{"compound": "LiInO2", "space_group": "R-3m", "system": "N_O defect, sublattice concentration 1/14", "method": "HSE06@PBE", "calculated E_gap (HOMO-LUMO) [eV]": 1.792, "net spin magnetisation per cell [μB]": 1, "highest spin moment of any atom [μB]": 0.245}
{"compound": "Mg8SiGe3", "space_group": "Pm-3m", "system": "Bi_Mg defect, sublattice concentration 1/16", "method": "PBE", "calculated E_gap (HOMO-LUMO) [eV]": 0.000}
{"compound": "GeSi3", "space_group": "P3m1", "system": "P_Si defect (site 8 of 9), sublattice concentration 1/27", "method": "PBEsol", "calculated E_gap (HOMO-LUMO) [eV]": 0.000}
{"compound": "In4Sb3As", "space_group": "P-43m", "system": "V_As^{×} defect, simulation box of 32 atoms", "method": "PBE", "calculated E_gap (HOMO-LUMO) [eV]": 0.000}
{"compound": "4H-Ge", "system": "Ga_Ge defect (site 2 of 2), x_Ga = 3.12%", "method": "r²SCAN+D3(BJ)", "calculated E_gap (HOMO-LUMO) [eV]": 0.000}
{"compound": "Cd3Zn3S5Te", "space_group": "P3m1", "method": "PBEsol", "calculated E_gap (HOMO-LUMO) [eV]": 0.000}
{"compound": "TaNb2N3", "space_group": "R32", "system": "Ta_Nb^{×} defect, -1% biaxial strain in the (0001) plane, 24-atom supercell", "method": "PBEsol", "calculated E_gap (HOMO-LUMO) [eV]": 0.000}
{"compound": "Si7Ge6Sn", "space_group": "Cm", "system": "H_i^{×} defect, simulation box of 42 atoms", "method": "HSE06", "remark": "doubtful: the step to a band edge, which was taken from another method's bands, may not hold here", "calculated E_gap (HOMO-LUMO) [eV]": 0.000}
{"compound": "In2Ga2AlAs5", "space_group": "R3m", "system": "Cd_Ga defect (site 2 of 2), sublattice concentration 1/8", "method": "optB86b-vdW", "calculated E_gap (HOMO-LUMO) [eV]": 0.000}
{"compound": "Si", "space_group": "R-3m", "system": "P_Si defect, biaxial ε∥ = -2% on (111), 12.5% P", "method": "PBEsol", "calculated E_gap (HOMO-LUMO) [eV]": 0.000}
{"compound": "GeSi7", "space_group": "R3m", "system": "V_Ge^{×} defect, simulation box of 32 atoms", "method": "PBEsol", "calculated E_gap (HOMO-LUMO) [eV]": 0.000}
{"compound": "hexagonal GeSb4Te7", "method": "r²SCAN+rVV10", "calculated E_gap (HOMO-LUMO) [eV]": 0.066}